Within PET-MAD-S 1.6 (machine-learned potential), Fr2TaOCl5 (space group I4mm) is found to have an average volume per atom of 30.1 Å³ per atom. CuO2Br (space group R-3m) was studied in MACE-MPA-0 (machine-learned potential), where its average volume per atom equals 13.6 Å³ per atom. FrRbK2Br4 (space group P2/m) was studied in DFT (PBEsol), where its average volume per atom equals 39.9 Å³ per atom. ZrAuCu2Ni2 (space group Imm2) was studied in DFT (PBEsol), where its average volume per atom equals 13.2 Å³ per atom. Within HSE06 hybrid DFT, LuWN3 (space group R3c) is found to have an average volume per atom of 12.1 Å³ per atom. Pb4SnS3Te2 (space group I4mm) was studied in r2SCAN meta-GGA, where its average volume per atom equals 30.3 Å³ per atom. Pd6ZnSi (space group I4/mmm) was studied in r2SCAN meta-GGA, where its average volume per atom equals 14.2 Å³ per atom. LaNiCuGa (space group R3m) was studied in r²SCAN+rVV10, where its average volume per atom equals 18.7 Å³ per atom.